DFT results

Within RPA@r2SCAN, AlIn2Si3C3N3 (P31m) is found to have an E_f of -0.42 eV atom⁻¹.